First-principles data

CdO3Se (Pnma) by r2SCAN meta-GGA -> mean phonon frequency (Cd) 118 cm-1, mean phonon frequency (Se) 256 cm-1, mean phonon frequency (O) 416 cm-1
Ca3Mn(SO4)2(OH)6·3H2O (P63/mmc) by r2SCAN+U -> mean phonon frequency (Ca) 207 cm-1, mean phonon frequency (Mn) 347 cm-1, mean phonon frequency (H) 1680 cm-1, mean phonon frequency (S) 689 cm-1, mean phonon frequency (O) 458 cm-1